Within MS1, a (110)-oriented Cr5Mo4 surface in I4/mmm, tetragonal (12.6 Å thin film) (remark: doubtful: it includes the strain energy of another functional's geometry) is found to have a surface energy per unit area of 2.93 J m-2.
Within SevenNet-0 (machine-learned potential), a neutral Nb vacancy in NbRhP in Pnma (24-atom cell, from the pure elements) is found to have an E_form of 1.07 eV.
a (010)-oriented In2PSb surface in P21/m, monoclinic (11.0 Å thin film) was studied in WC, where its N(E) within ~0.2 eV of E_F equals 0.416 states/eV per atom.
a (0001)-oriented Sr7Ba2 surface in P-3m1, trigonal (12.3 Å thin film) was studied in HISS, where its work function Φ equals 2.55 eV.
The neutral point defect Cu_Pd in CuPdSr2As2 in P-6m2, hexagonal (24 atoms/cell) was studied in r²SCAN, where its mean radial displacement of the defect's first coordination shell (positive outward) equals -0.095 Å and its displacement d_max of the most displaced host atom equals 0.095 Å.
Within r2SCAN+D3(BJ), a (100)-oriented Al2Ir2La surface in P4/nmm, tetragonal (6.4 Å thin film) is found to have a N(E) within ~0.2 eV of E_F of 0.563 states/eV per atom.
Within HSE, the point defect Ge_Ga in GaIn3Sb4 in P-4m2, tetragonal (site fraction 1/4) (remark: doubtful) is found to have a total spin moment m_s of the cell of 0.500 μB and a maximum local spin moment of 0.070 μB.
The point defect Br_C (site 2 of 3) in Ti8C5 in R-3m, rhombohedral (site fraction 1/10) was studied in HSE, where its N(E) within ~0.4 eV of E_F equals 0.325 states/eV per atom.